DFT results

Q: What does DFT-PBEsol give for a (100)-oriented film of GaAgSc (~9 Å thick ({11-20} of the parent hexagonal lattice), outermost Ag replaced by Pd)?
A: The D(E) averaged from about 0.2 eV below to about 0.2 eV above E_F is 0.779 states/eV per atom.

Task: estimate the DFT (LDA) result for tetragonal MoTiC in I4_1md.
Answer: D(E) averaged from about 0.2 eV below to about 0.2 eV above E_F 0.722 states/eV per atom

Q: What does SCAN+rVV10 give for hexagonal Al3NiCa3Si2(10-10) surface in P-62m (17.7 Å thick layer)?
A: The D(E) averaged from about 0.2 eV below to about 0.2 eV above E_F is 0.534 states/eV per atom.

Task: estimate the r2SCAN+SOC result for orthorhombic In2RhLa(001) surface in Cmcm (7.9 Å thick layer).
Answer: D(E) averaged from about 0.2 eV below to about 0.2 eV above E_F 0.640 states/eV per atom